Relaxed structures from a DFT study of Nb on Si's site at the C core of the basal 30° Shockley partial in SiC (P63mc)

They can include metastable forms and reference structures, such as a clean host or a free molecule. Learned potentials proposed many of the starting structures, and made any amorphous part.

The defect in the dipole's cell (C448NbSi447, charge +1), relaxed in r2SCAN:
896
Lattice="19.1785 -20.1684 -0.681 18.2296 20.1684 0.7312 0 0 12.3107" pbc="T T T"
Si 20.819 -2.199 0.131
C 15.398 -0.329 0.08
C 17.268 -17.957 0.194
Si 20.829 -17.331 0.2
C 20.897 -5.353 0.241
Si 19.107 -4.729 0.226
C 19.053 -2.834 0.154
C 24.432 -2.8 0.184
Si 15.496 -2.219 0.185
Si 26.208 -2.137 0.197
C 15.551 -15.435 0.287
C 20.886 -15.442 0.253
Si 19.11 -14.808 0.262
C 19.141 -12.913 0.292
C 24.5 -12.922 0.319
Si 15.584 -12.289 0.325
Si 20.924 -12.288 0.294
C 15.593 -10.404 0.324
C 20.932 -10.398 0.304
Si 17.369 -9.773 0.302
Si 22.713 -9.761 0.326
C 17.362 -7.879 0.283
C 22.706 -7.86 0.318
Si 15.584 -7.263 0.295
Si 20.919 -7.244 0.284
C 15.563 -5.376 0.266
Si 13.785 -4.759 0.304
Si 24.473 -4.696 0.278
C 13.742 -2.862 0.264
Si 10.271 -2.358 0.309
C 13.806 -12.904 0.364
C 10.257 -10.391 0.425
C 26.288 -10.401 0.388
Si 12.037 -9.777 0.373
C 12.033 -7.892 0.352
Si 10.252 -7.29 0.412
Si 26.284 -7.21 0.394
C 10.248 -5.41 0.413
C 26.28 -5.299 0.36
Si 28.071 -9.764 0.455
C 28.066 -7.854 0.48
Si 8.478 -4.789 0.493
Si 29.894 -4.698 0.545
C 8.482 -2.878 0.53
C 31.672 -5.35 0.599
C 29.939 -2.801 0.605
Nb 8.673 0.221 0.577
C 3.215 -2.846 0.667
Si 4.989 -2.23 0.652
Si 31.751 -2.191 0.692
C 5.072 -0.332 0.754
C 31.878 -0.297 0.839
Si 3.313 0.312 0.782
Si 35.416 0.321 0.84
Si 30.141 0.344 0.911
C 3.423 2.201 0.881
C 30.201 2.242 1.026
Si 7.03 2.817 0.963
Si 33.737 2.845 0.963
C 7.086 4.701 1.007
Si 5.295 5.349 0.972
Si 7.11 7.867 1.046
C 8.871 2.224 1.056
Si 28.479 2.971 1.142
Si 10.704 5.311 1.138
Si 32.016 5.374 1.07
C 10.691 7.219 1.131
C 28.49 4.827 1.163
Si 26.71 5.419 1.24
C 26.708 7.297 1.231
Si 12.476 7.859 1.211
Si 28.488 7.902 1.171
C 12.465 9.756 1.219
Si 24.926 10.396 1.226
C 24.928 12.28 1.22
C 24.998 2.252 1.315
C 12.499 4.688 1.264
C 23.183 4.753 1.322
Si 16.08 5.352 1.329
Si 21.405 5.372 1.342
C 16.053 7.247 1.286
C 21.384 7.264 1.309
Si 17.829 7.877 1.305
Si 23.154 7.895 1.284
C 17.818 9.765 1.293
C 23.149 9.776 1.265
Si 14.25 10.392 1.264
Si 19.596 10.398 1.292
C 14.253 12.292 1.284
C 19.602 12.292 1.3
Si 12.472 12.925 1.25
Si 17.826 12.914 1.309
Si 23.155 12.902 1.269
C 17.851 14.804 1.341
C 23.17 14.787 1.3
Si 16.078 15.438 1.34
Si 21.404 15.427 1.337
Si 25.074 0.352 1.437
C 14.343 2.192 1.422
C 19.707 2.216 1.427
Si 12.534 2.795 1.359
Si 17.921 2.838 1.426
Si 23.224 2.864 1.371
C 17.867 4.726 1.359
C 16.13 17.334 1.402
Si 17.917 17.963 1.419
C 23.343 -0.297 1.525
Si 19.81 0.321 1.533
C 17.999 19.859 1.499
C 18.061 -0.322 1.571
Si 14.458 0.301 1.592
C 19.928 -17.959 1.725
Si 18.162 -17.328 1.742
C 16.394 -2.846 1.725
C 21.73 -2.823 1.693
Si 18.153 -2.21 1.681
Si 23.502 -2.181 1.688
C 12.655 -0.35 1.678
C 18.214 -15.439 1.796
Si 16.444 -14.805 1.825
Si 21.787 -14.811 1.802
C 21.818 -12.914 1.831
Si 18.251 -12.289 1.835
C 18.26 -10.402 1.84
Si 20.038 -9.767 1.839
C 14.695 -7.881 1.843
C 20.031 -7.872 1.824
Si 18.249 -7.253 1.815
C 18.226 -5.365 1.777
C 23.581 -5.334 1.819
Si 16.444 -4.74 1.787
Si 21.783 -4.718 1.774
C 27.206 -2.721 1.816
Si 12.833 -2.235 1.796
C 16.471 -12.913 1.855
Si 12.924 -12.277 1.913
Si 23.604 -12.289 1.855
C 12.928 -10.398 1.904
C 23.609 -10.394 1.872
Si 14.703 -9.773 1.865
Si 25.393 -9.757 1.917
C 25.387 -7.847 1.922
Si 12.915 -7.27 1.879
Si 23.597 -7.229 1.862
C 12.895 -5.38 1.859
Si 11.117 -4.766 1.938
Si 27.19 -4.653 1.905
C 11.068 -2.831 1.936
Si 9.364 -9.777 1.972
C 9.362 -7.899 1.957
Si 7.589 -7.28 2.018
Si 28.965 -7.221 2.037
C 7.597 -5.396 2.041
C 28.975 -5.317 2.053
Si 5.831 -4.759 2.105
Si 7.643 -2.281 2.144
Si 29.051 -2.159 2.145
Si 32.58 -4.721 2.162
C 5.864 -2.862 2.167
C 32.631 -2.825 2.229
Si 2.34 -2.211 2.219
Si 34.428 -2.201 2.269
C 7.745 -0.398 2.316
C 2.415 -0.314 2.299
Si 0.659 0.319 2.32
Si 5.976 0.293 2.314
Si 27.635 0.55 2.348
C 34.518 -0.306 2.368
Si 32.759 0.329 2.404
Si 4.33 2.827 2.441
C 29.273 -0.293 2.456
C 6.118 2.179 2.461
C 32.844 2.219 2.497
C 4.391 4.717 2.494
Si 31.091 2.861 2.567
C 31.125 4.75 2.615
Si 8.002 5.325 2.575
C 8.008 7.229 2.592
C 27.62 2.369 2.705
Si 9.799 2.78 2.672
C 9.799 4.677 2.653
Si 29.37 5.417 2.694
C 29.377 7.295 2.702
Si 9.794 7.858 2.661
C 9.787 9.759 2.684
Si 11.57 10.397 2.749
Si 25.852 2.917 2.825
C 25.827 4.791 2.797
Si 13.4 5.335 2.805
Si 24.055 5.396 2.844
C 13.376 7.235 2.765
C 24.043 7.282 2.82
Si 15.157 7.869 2.813
Si 20.494 7.884 2.846
Si 25.818 7.901 2.776
C 15.145 9.761 2.809
C 20.486 9.77 2.83
C 25.815 9.777 2.757
Si 16.926 10.395 2.83
Si 22.261 10.4 2.809
C 11.569 12.302 2.775
C 16.931 12.292 2.843
C 22.266 12.289 2.81
Si 15.152 12.916 2.832
Si 20.493 12.912 2.839
C 11.609 2.146 2.901
C 22.357 2.23 2.929
C 15.193 4.715 2.869
C 20.528 4.736 2.893
Si 18.748 5.361 2.89
C 18.721 7.255 2.851
C 15.177 14.808 2.864
C 20.514 14.8 2.871
Si 18.745 15.434 2.889
C 18.791 17.329 2.948
C 26.054 -0.247 2.99
Si 22.448 0.335 3.045
C 17.039 2.206 2.974
Si 15.245 2.827 2.95
Si 20.579 2.848 2.951
C 15.403 -0.334 3.123
C 20.7 -0.312 3.09
Si 17.153 0.311 3.084
C 19.051 -2.834 3.234
Si 20.816 -2.199 3.211
C 17.268 -17.957 3.272
Si 20.828 -17.33 3.277
C 20.885 -15.441 3.331
Si 19.11 -14.808 3.34
C 15.564 -5.376 3.34
C 20.896 -5.354 3.32
Si 19.106 -4.729 3.305
C 13.743 -2.866 3.321
C 24.448 -2.787 3.261
Si 15.495 -2.223 3.25
Si 26.236 -2.117 3.281
Si 11.793 0.262 3.287
C 15.552 -15.434 3.364
C 13.806 -12.904 3.441
C 19.14 -12.913 3.37
C 24.499 -12.921 3.396
Si 15.585 -12.289 3.401
Si 20.923 -12.288 3.371
C 15.593 -10.404 3.398
C 20.932 -10.398 3.381
Si 12.037 -9.778 3.449
Si 17.369 -9.773 3.378
Si 22.713 -9.761 3.404
C 12.034 -7.894 3.429
C 17.362 -7.88 3.359
C 22.705 -7.862 3.397
Si 15.584 -7.263 3.373
Si 20.918 -7.244 3.362
C 26.282 -5.299 3.436
Si 13.786 -4.76 3.377
Si 24.479 -4.689 3.355
C 10.257 -10.39 3.502
C 26.288 -10.4 3.466
Si 28.071 -9.764 3.533
Si 10.254 -7.293 3.481
Si 26.285 -7.209 3.471
C 10.249 -5.419 3.484
C 28.067 -7.854 3.557
Si 8.478 -4.801 3.585
Si 29.892 -4.699 3.628
Si 10.228 -2.319 3.589
C 31.671 -5.35 3.677
C 8.477 -2.927 3.651
C 3.213 -2.846 3.741
C 29.935 -2.803 3.695
Si 4.985 -2.224 3.728
Si 31.746 -2.187 3.776
C 5.054 -0.327 3.816
Si 3.306 0.315 3.848
C 31.859 -0.293 3.935
Si 8.587 0.278 3.89
Si 35.418 0.322 3.918
Si 30.1 0.352 4.006
C 3.421 2.204 3.958
Si 7.032 2.813 4.042
Si 33.737 2.846 4.04
C 10.214 -0.506 4.147
C 8.812 2.151 4.11
C 30.204 2.24 4.11
C 7.081 4.701 4.085
Si 5.296 5.349 4.051
Si 32.017 5.374 4.147
Si 7.109 7.867 4.125
Si 28.474 2.927 4.229
C 28.486 4.803 4.244
Si 10.708 5.318 4.217
C 10.694 7.224 4.212
Si 28.487 7.904 4.249
C 12.506 4.694 4.337
Si 26.712 5.414 4.318
C 26.709 7.294 4.308
Si 12.477 7.861 4.289
C 12.466 9.758 4.297
C 23.15 9.776 4.342
Si 14.25 10.393 4.342
Si 24.926 10.397 4.302
C 24.928 12.282 4.296
Si 12.472 12.925 4.328
Si 23.156 12.905 4.344
C 24.998 2.261 4.389
Si 12.546 2.804 4.432
Si 23.225 2.865 4.446
C 17.866 4.725 4.437
C 23.182 4.754 4.399
Si 16.079 5.351 4.407
Si 21.406 5.373 4.419
C 16.053 7.246 4.364
C 21.384 7.265 4.387
Si 17.829 7.876 4.383
Si 23.154 7.895 4.361
C 17.818 9.765 4.371
Si 19.596 10.398 4.37
C 14.253 12.293 4.362
C 19.602 12.292 4.378
Si 17.826 12.914 4.387
C 17.851 14.804 4.419
C 23.171 14.79 4.374
Si 16.079 15.438 4.418
Si 21.404 15.428 4.413
Si 25.113 0.37 4.497
C 14.36 2.193 4.494
C 19.705 2.215 4.505
Si 17.919 2.836 4.504
C 16.13 17.333 4.48
Si 17.917 17.963 4.498
C 18.043 -0.32 4.649
C 23.363 -0.289 4.586
Si 19.8 0.32 4.611
C 17.999 19.859 4.578
C 12.847 -0.366 4.737
Si 14.541 0.299 4.655
C 19.93 -17.96 4.803
Si 18.163 -17.329 4.82
C 16.385 -2.843 4.802
C 21.734 -2.82 4.767
Si 18.146 -2.21 4.759
Si 23.507 -2.174 4.76
C 18.214 -15.439 4.874
Si 16.444 -14.805 4.903
Si 21.786 -14.809 4.88
C 16.47 -12.912 4.932
C 21.817 -12.913 4.909
Si 18.25 -12.289 4.913
Si 23.604 -12.291 4.934
C 18.259 -10.402 4.917
Si 14.708 -9.779 4.942
Si 20.038 -9.768 4.917
C 14.706 -7.895 4.921
C 20.03 -7.872 4.902
Si 18.247 -7.253 4.892
Si 23.598 -7.229 4.938
C 12.929 -5.42 4.936
C 18.223 -5.364 4.855
C 23.583 -5.334 4.894
Si 16.439 -4.739 4.865
Si 21.785 -4.716 4.85
C 27.197 -2.731 4.898
Si 12.878 -2.262 4.87
Si 12.924 -12.276 4.989
C 12.929 -10.398 4.981
C 23.61 -10.395 4.95
Si 9.366 -9.775 5.05
Si 25.393 -9.757 4.995
C 9.364 -7.893 5.035
C 25.388 -7.846 5
Si 12.932 -7.29 4.956
Si 11.157 -4.842 5.009
Si 27.188 -4.657 4.983
C 11.169 -3.009 5.006
Si 7.587 -7.284 5.098
Si 28.965 -7.223 5.115
C 7.588 -5.409 5.122
C 28.973 -5.321 5.132
Si 5.826 -4.76 5.182
Si 32.581 -4.723 5.239
C 5.841 -2.87 5.244
Si 7.599 -2.254 5.202
Si 29.021 -2.147 5.224
C 32.635 -2.828 5.305
Si 2.345 -2.21 5.298
Si 34.43 -2.201 5.345
C 7.606 -0.357 5.32
C 2.426 -0.314 5.38
C 34.525 -0.306 5.443
Si 0.664 0.318 5.4
Si 5.918 0.306 5.383
C 29.161 -0.263 5.517
Si 32.771 0.331 5.473
C 6.098 2.19 5.538
Si 4.327 2.835 5.519
C 32.847 2.221 5.575
Si 31.095 2.863 5.641
C 4.387 4.722 5.572
Si 8.004 5.317 5.647
Si 9.806 2.751 5.709
C 9.8 4.659 5.716
C 31.126 4.751 5.691
C 8.009 7.225 5.669
Si 9.794 7.857 5.74
C 27.591 2.372 5.778
Si 29.371 5.42 5.763
C 13.376 7.232 5.844
C 29.377 7.296 5.776
C 9.787 9.759 5.763
C 25.816 9.778 5.833
Si 11.57 10.396 5.827
C 10.246 -0.515 5.899
Si 25.837 2.928 5.899
C 15.192 4.714 5.95
C 25.822 4.798 5.877
Si 13.399 5.332 5.886
Si 24.051 5.399 5.922
C 18.722 7.255 5.928
C 24.042 7.284 5.898
Si 15.156 7.868 5.891
Si 20.495 7.884 5.924
Si 25.818 7.902 5.852
C 15.144 9.76 5.887
C 20.486 9.77 5.907
Si 16.926 10.394 5.908
Si 22.262 10.4 5.886
C 11.569 12.302 5.853
C 16.931 12.291 5.921
C 22.267 12.29 5.887
Si 15.152 12.916 5.91
Si 20.494 12.913 5.917
C 15.178 14.807 5.942
C 20.516 14.801 5.948
C 25.947 -0.285 6.046
C 11.641 2.156 5.958
C 22.361 2.23 6.006
Si 15.242 2.826 6.03
Si 20.581 2.847 6.028
C 20.529 4.736 5.97
Si 18.749 5.361 5.967
Si 18.746 15.435 5.967
C 18.793 17.33 6.026
Si 22.459 0.335 6.112
Si 27.589 0.554 6.142
C 17.038 2.206 6.055
C 15.4 -0.331 6.231
C 20.709 -0.312 6.163
Si 11.875 0.266 6.19
Si 17.152 0.312 6.18
C 19.053 -2.834 6.309
C 24.432 -2.8 6.34
Si 15.498 -2.221 6.339
Si 20.819 -2.199 6.286
C 17.267 -17.957 6.35
Si 20.83 -17.331 6.356
C 15.551 -15.435 6.442
C 20.886 -15.442 6.409
Si 19.11 -14.808 6.418
C 19.14 -12.913 6.447
Si 20.924 -12.288 6.449
C 17.363 -7.88 6.438
Si 20.919 -7.244 6.439
C 15.565 -5.377 6.421
C 20.897 -5.353 6.396
Si 19.107 -4.729 6.381
Si 24.473 -4.695 6.434
C 13.747 -2.866 6.417
Si 26.208 -2.137 6.352
C 13.805 -12.904 6.519
C 24.502 -12.926 6.474
Si 15.584 -12.289 6.48
C 15.593 -10.405 6.479
C 20.932 -10.398 6.459
C 26.288 -10.402 6.544
Si 12.037 -9.778 6.528
Si 17.369 -9.773 6.457
Si 22.713 -9.761 6.481
C 12.034 -7.895 6.507
C 22.706 -7.861 6.474
Si 15.585 -7.263 6.45
Si 26.284 -7.209 6.55
C 26.28 -5.299 6.515
Si 13.787 -4.761 6.457
Si 10.252 -2.324 6.479
C 10.257 -10.393 6.579
Si 28.07 -9.764 6.611
C 28.066 -7.854 6.635
Si 10.254 -7.293 6.566
C 10.25 -5.419 6.566
Si 8.48 -4.793 6.645
Si 29.894 -4.698 6.701
C 8.489 -2.912 6.685
C 31.672 -5.35 6.754
C 3.216 -2.846 6.823
C 29.939 -2.801 6.76
Si 4.991 -2.225 6.807
Si 31.751 -2.191 6.847
Si 8.671 0.251 6.75
C 5.064 -0.329 6.912
Si 3.314 0.313 6.939
C 31.878 -0.297 6.994
Si 35.414 0.321 6.996
C 3.422 2.202 7.037
Si 30.14 0.344 7.067
Si 7.05 2.791 7.105
Si 33.736 2.845 7.119
Si 5.302 5.341 7.126
C 8.852 2.114 7.162
C 30.201 2.242 7.181
C 7.091 4.685 7.16
Si 32.016 5.374 7.225
Si 7.111 7.864 7.202
Si 28.479 2.971 7.298
C 28.49 4.827 7.318
Si 10.702 5.302 7.289
C 10.691 7.214 7.288
Si 28.488 7.902 7.326
C 12.501 4.686 7.418
Si 26.71 5.419 7.395
C 16.054 7.247 7.441
C 26.708 7.297 7.386
Si 12.475 7.857 7.366
Si 23.154 7.894 7.439
C 12.465 9.755 7.375
C 17.818 9.765 7.449
C 23.149 9.775 7.42
Si 14.249 10.392 7.419
Si 19.596 10.398 7.448
Si 24.925 10.395 7.381
C 14.253 12.292 7.439
C 24.927 12.277 7.375
Si 12.472 12.925 7.406
Si 23.156 12.904 7.423
C 24.998 2.252 7.47
Si 12.534 2.791 7.508
Si 23.224 2.864 7.526
C 17.867 4.726 7.514
C 23.182 4.752 7.477
Si 16.082 5.352 7.484
Si 21.405 5.372 7.498
C 21.384 7.264 7.465
Si 17.83 7.877 7.461
C 19.602 12.292 7.455
Si 17.826 12.914 7.465
C 17.85 14.804 7.496
C 23.172 14.79 7.454
Si 16.078 15.438 7.496
Si 21.406 15.428 7.492
Si 25.074 0.352 7.592
C 14.346 2.19 7.576
C 19.708 2.216 7.582
Si 17.923 2.838 7.58
C 16.129 17.334 7.558
Si 17.916 17.963 7.575
C 18.063 -0.322 7.724
C 23.342 -0.297 7.68
Si 14.467 0.298 7.743
Si 19.811 0.321 7.687
C 17.996 19.859 7.655
C 21.73 -2.823 7.848
Si 18.154 -2.211 7.836
Si 23.501 -2.181 7.843
C 12.68 -0.357 7.826
C 19.929 -17.959 7.881
Si 18.163 -17.328 7.898
C 18.227 -5.365 7.932
Si 16.445 -4.741 7.942
Si 21.783 -4.718 7.929
C 16.397 -2.847 7.879
Si 12.839 -2.241 7.946
C 18.214 -15.439 7.951
Si 16.444 -14.805 7.98
Si 21.79 -14.814 7.957
C 16.471 -12.913 8.01
C 21.819 -12.916 7.986
Si 18.251 -12.29 7.991
Si 23.605 -12.292 8.01
C 18.26 -10.402 7.995
C 23.61 -10.396 8.027
Si 14.704 -9.774 8.02
Si 20.038 -9.768 7.995
C 14.696 -7.883 7.999
C 20.031 -7.872 7.98
Si 12.917 -7.273 8.033
Si 18.249 -7.254 7.97
Si 23.597 -7.229 8.018
C 12.899 -5.385 8.014
C 23.581 -5.334 7.975
C 27.206 -2.721 7.972
Si 12.924 -12.277 8.068
C 12.928 -10.399 8.059
Si 9.364 -9.78 8.126
Si 25.393 -9.758 8.072
C 9.362 -7.903 8.111
C 25.387 -7.847 8.078
Si 11.121 -4.773 8.084
Si 27.19 -4.653 8.06
C 11.078 -2.848 8.081
Si 7.588 -7.285 8.172
Si 28.965 -7.222 8.192
C 7.596 -5.407 8.193
C 28.975 -5.317 8.208
Si 5.835 -4.757 8.258
Si 32.579 -4.722 8.317
C 5.874 -2.859 8.318
Si 7.662 -2.27 8.26
Si 29.05 -2.159 8.301
C 7.822 -0.374 8.333
C 32.63 -2.825 8.385
Si 2.339 -2.211 8.372
Si 34.428 -2.201 8.424
Si 6.016 0.286 8.433
C 2.411 -0.315 8.452
C 34.518 -0.306 8.524
Si 0.658 0.319 8.475
Si 27.634 0.55 8.503
C 29.273 -0.293 8.611
Si 32.759 0.329 8.56
C 6.127 2.171 8.612
Si 4.341 2.821 8.592
C 4.395 4.712 8.649
C 32.844 2.219 8.653
Si 31.091 2.861 8.722
Si 8.002 5.311 8.723
C 8.009 7.221 8.747
Si 9.794 2.728 8.787
C 9.794 4.643 8.794
C 31.125 4.75 8.77
Si 29.369 5.417 8.849
Si 9.793 7.854 8.815
C 9.787 9.757 8.839
C 27.619 2.369 8.861
C 13.377 7.233 8.92
C 29.377 7.295 8.858
Si 25.817 7.901 8.931
C 25.815 9.776 8.912
Si 11.57 10.395 8.904
C 11.569 12.301 8.93
C 11.617 2.134 9.05
Si 25.852 2.917 8.98
C 15.194 4.715 9.024
C 20.528 4.736 9.049
C 25.827 4.791 8.953
Si 13.401 5.333 8.958
Si 18.748 5.361 9.046
Si 24.055 5.396 9
C 18.722 7.255 9.006
C 24.043 7.281 8.975
Si 15.157 7.868 8.968
Si 20.494 7.883 9.001
C 15.144 9.76 8.964
C 20.486 9.77 8.985
Si 16.926 10.395 8.985
Si 22.261 10.399 8.963
C 16.931 12.291 8.999
C 22.266 12.288 8.964
Si 15.152 12.916 8.988
Si 20.493 12.912 8.994
C 15.177 14.808 9.019
C 20.514 14.8 9.025
Si 18.745 15.434 9.044
C 26.054 -0.247 9.145
C 17.042 2.206 9.129
C 22.357 2.23 9.085
Si 15.248 2.826 9.102
Si 20.579 2.848 9.107
C 18.791 17.329 9.103
C 20.7 -0.312 9.246
Si 17.159 0.311 9.238
Si 22.448 0.335 9.201
C 15.413 -0.335 9.276
C 17.268 -17.957 9.427
Si 20.831 -17.331 9.432
C 19.051 -2.834 9.39
C 24.448 -2.787 9.416
Si 15.5 -2.224 9.404
Si 20.816 -2.199 9.366
Si 26.236 -2.117 9.436
Si 11.826 0.251 9.411
C 15.552 -15.434 9.519
C 20.887 -15.443 9.486
Si 19.111 -14.809 9.495
C 19.141 -12.914 9.525
Si 20.924 -12.289 9.526
C 20.932 -10.399 9.537
Si 17.37 -9.773 9.534
C 17.363 -7.88 9.514
Si 15.585 -7.264 9.528
Si 20.918 -7.244 9.517
C 15.566 -5.378 9.496
C 20.896 -5.354 9.475
Si 13.789 -4.764 9.53
Si 19.106 -4.729 9.46
Si 24.479 -4.689 9.511
C 13.749 -2.87 9.474
C 13.806 -12.904 9.596
C 24.501 -12.925 9.552
Si 15.585 -12.289 9.556
C 15.593 -10.405 9.554
C 26.288 -10.403 9.621
Si 12.038 -9.779 9.604
Si 22.713 -9.762 9.559
C 12.035 -7.896 9.584
C 22.705 -7.862 9.552
Si 10.255 -7.298 9.633
Si 26.285 -7.21 9.626
C 10.251 -5.426 9.635
C 26.282 -5.299 9.591
C 10.257 -10.391 9.658
Si 28.071 -9.765 9.687
C 28.067 -7.854 9.712
Si 8.479 -4.81 9.727
Si 10.246 -2.346 9.712
C 31.671 -5.35 9.832
Si 29.892 -4.699 9.783
C 8.484 -2.934 9.782
C 3.214 -2.847 9.893
C 29.935 -2.803 9.85
Si 4.988 -2.229 9.871
Si 31.746 -2.187 9.932
C 5.066 -0.33 9.944
Si 8.622 0.247 9.936
Si 3.312 0.313 9.992
C 31.858 -0.293 10.09
Si 35.418 0.321 10.074
C 3.427 2.201 10.111
C 10.255 -0.531 10.24
Si 30.1 0.352 10.162
Si 7.04 2.8 10.187
Si 33.737 2.846 10.196
C 7.086 4.689 10.24
Si 5.299 5.343 10.204
C 8.822 2.118 10.265
C 30.204 2.24 10.266
Si 32.017 5.374 10.302
Si 7.111 7.864 10.278
Si 28.474 2.927 10.384
C 28.486 4.803 10.4
Si 10.707 5.306 10.357
C 10.692 7.215 10.362
Si 12.476 7.857 10.443
Si 28.487 7.904 10.404
C 24.998 2.261 10.545
C 12.506 4.69 10.488
Si 26.712 5.414 10.474
C 16.053 7.246 10.519
C 21.384 7.265 10.542
C 26.709 7.294 10.464
Si 17.829 7.876 10.539
Si 23.154 7.895 10.516
C 12.465 9.755 10.452
C 17.818 9.765 10.526
C 23.15 9.776 10.497
Si 14.25 10.392 10.497
Si 19.596 10.397 10.526
Si 24.926 10.396 10.458
C 14.253 12.292 10.517
C 19.602 12.291 10.533
C 24.929 12.281 10.452
Si 12.472 12.924 10.484
Si 17.826 12.914 10.542
Si 23.156 12.903 10.498
C 23.17 14.787 10.525
C 14.365 2.193 10.647
Si 12.551 2.801 10.576
Si 23.225 2.865 10.601
C 17.866 4.725 10.592
C 23.182 4.754 10.554
Si 16.079 5.35 10.562
Si 21.406 5.373 10.575
C 17.851 14.804 10.574
Si 16.079 15.438 10.573
Si 21.404 15.427 10.567
C 16.13 17.333 10.635
C 23.363 -0.289 10.741
Si 25.113 0.37 10.653
C 19.705 2.215 10.661
Si 17.919 2.836 10.659
Si 17.917 17.963 10.652
C 17.999 19.858 10.734
C 18.044 -0.32 10.807
Si 14.555 0.301 10.806
Si 19.801 0.32 10.768
C 21.734 -2.82 10.923
Si 18.147 -2.209 10.915
Si 23.506 -2.174 10.916
C 12.866 -0.365 10.879
C 19.932 -17.961 10.958
Si 18.163 -17.329 10.975
C 18.215 -15.44 11.029
Si 21.786 -14.81 11.035
Si 18.247 -7.253 11.048
C 18.223 -5.364 11.01
C 23.583 -5.334 11.049
Si 16.439 -4.739 11.021
Si 21.785 -4.716 11.006
C 16.385 -2.843 10.959
Si 12.886 -2.265 11.018
Si 16.444 -14.806 11.058
C 16.47 -12.912 11.088
C 21.818 -12.914 11.064
Si 12.924 -12.276 11.145
Si 18.251 -12.29 11.068
Si 23.604 -12.29 11.087
C 12.929 -10.397 11.137
C 18.259 -10.402 11.073
C 23.61 -10.395 11.105
Si 14.709 -9.78 11.098
Si 20.038 -9.768 11.072
Si 25.393 -9.757 11.15
C 14.707 -7.896 11.076
C 20.03 -7.872 11.058
Si 12.934 -7.293 11.111
Si 23.598 -7.229 11.093
C 12.932 -5.424 11.092
Si 27.188 -4.657 11.138
C 11.177 -3.027 11.144
C 27.197 -2.731 11.053
Si 9.366 -9.775 11.206
C 9.365 -7.892 11.191
C 25.388 -7.846 11.155
Si 11.161 -4.856 11.158
Si 7.588 -7.283 11.254
Si 28.965 -7.223 11.27
C 7.589 -5.402 11.277
C 28.973 -5.321 11.287
Si 5.819 -4.771 11.336
Si 7.586 -2.309 11.316
C 7.57 -0.423 11.33
Si 32.581 -4.723 11.394
C 5.83 -2.884 11.395
Si 29.021 -2.147 11.379
C 32.635 -2.828 11.46
Si 2.347 -2.211 11.45
Si 34.43 -2.201 11.5
C 2.433 -0.315 11.529
Si 5.896 0.302 11.517
C 34.525 -0.306 11.598
Si 0.667 0.318 11.553
Si 32.771 0.331 11.628
C 29.161 -0.263 11.672
C 6.111 2.18 11.694
C 32.847 2.221 11.73
Si 4.327 2.833 11.674
C 4.39 4.719 11.727
Si 31.095 2.863 11.796
C 31.126 4.751 11.847
Si 8.002 5.319 11.799
C 8.009 7.225 11.824
C 10.316 -0.566 11.901
C 27.591 2.372 11.934
Si 9.826 2.767 11.858
C 9.801 4.665 11.867
Si 29.371 5.42 11.918
C 29.377 7.296 11.932
Si 9.794 7.855 11.892
C 9.787 9.757 11.917
C 25.822 4.798 12.032
Si 13.398 5.33 12.039
C 13.375 7.231 11.999
Si 15.156 7.867 12.046
Si 25.818 7.902 12.008
C 15.144 9.759 12.042
C 25.816 9.779 11.989
Si 11.57 10.396 11.982
Si 22.262 10.4 12.041
C 11.569 12.301 12.008
C 22.267 12.29 12.043
C 11.65 2.159 12.112
Si 25.837 2.928 12.055
C 15.191 4.714 12.105
C 20.529 4.736 12.126
Si 18.748 5.361 12.123
Si 24.051 5.399 12.077
C 18.722 7.255 12.084
C 24.042 7.284 12.053
Si 20.495 7.884 12.079
C 20.486 9.77 12.063
Si 16.926 10.394 12.063
C 16.931 12.291 12.076
Si 15.152 12.916 12.065
Si 20.494 12.912 12.072
C 15.178 14.807 12.097
C 20.516 14.801 12.103
Si 18.746 15.435 12.122
C 25.947 -0.285 12.201
C 17.037 2.207 12.212
C 22.361 2.23 12.162
Si 15.242 2.826 12.185
Si 20.581 2.847 12.184
C 18.795 17.33 12.181
C 20.708 -0.311 12.319
Si 11.903 0.274 12.331
Si 17.151 0.312 12.338
Si 22.459 0.335 12.268
Si 27.589 0.554 12.297
